Simulation summary

rev-vdW-DF2 run on α-cristobalite SiO2(101) with 4.9 single silanols per nm², band of the C-H stretch of CH2 bonded to C and N (the higher in wavenumber of 2 such; one mode per cell) at the reacting site after the step O-H* + SiMe3(NEt2) → O-SiMe2(NEt2)* + CH4, 1.6 nm² cell (remark: the product may have lower forms) finished: mean bond distance of the stretching bonds = 1.103 Å
r2SCAN+rVV10 run on β-phase Si₃N₄ (0001) surface with areal densities of 6.0 NH₂/nm² and 6.0 NH/nm², band of the antisymmetric N-H stretch of weakly hydrogen-bonded NH2 bonded to Si (one mode per cell) at the reacting site after the step N-H* + Si(nPr)(OMe)3 → N-Si(nPr)(OMe)2* + MeOH, 1.5 nm² cell (remark: the product may have lower forms) finished: mean bond distance of the stretching bonds = 1.011 Å, longitudinal interatomic force constant (Cartesian IFC) of the bond = 41.8 eV/Å², hydrogen-bond length from H to N or O = 2.40 Å
DFT-PBEsol run on hydroxylated α-Al₂O₃(0001) with a bridging OH density of 15.3 nm⁻², band of the O-H stretch of hydrogen-bonded OH bonded to two Al (the higher in wavenumber of 2 such; one mode per cell) at the reacting site after the step O-SiMe3* + AlMe3 → O-AlMe2* + SiMe4 (earlier: SiMe3(NMe2) binds at O-H and loses NMe2 as HNMe2), 1.4 nm² cell (remark: the product may have lower forms) finished: mean bond distance of the stretching bonds = 0.971 Å
rev-vdW-DF2 run on a-InGaZnO₄ (6.9 OH/nm²), band of the W-F stretch of F bonded to W (the highest in wavenumber of 3 such; one mode per cell) at the reacting site before the step O-WF5* + H2O → O-WF4(OH)* + HF (earlier: WF6 binds at O-H and loses F as HF), 1.2 nm² cell (remark: one small patch, and a learned potential made the glass) finished: mean bond distance of the stretching bonds = 1.877 Å
DFT-PBEsol run on clean Si(001)-(2×1) surface, band of the Ge-B stretch of BH2 bonded to two Ge (the lower in wavenumber of 2 such; one mode per cell) at the reacting site after the step BH3(g) → BH2* + H* (at the two atoms of one dimer (bare Ge and bare Ge)), 2.4 nm² cell (remark: the product may have lower forms) finished: mean bond distance of the stretching bonds = 2.170 Å
r2SCAN+rVV10 run on Ru(0001), with a quarter layer of O in hcp hollows (2×2), band of the symmetric Ru-O stretch of O bonded to Mo and two Ru (one mode per cell) at the reacting site after the step MoO2Cl2 → MoO2Cl* + Cl*, 1.0 nm² cell (remark: the product may have lower forms) finished: mean bond distance of the stretching bonds = 2.107 Å, longitudinal interatomic force constant (Cartesian IFC) of the bond = 4.9 eV/Å²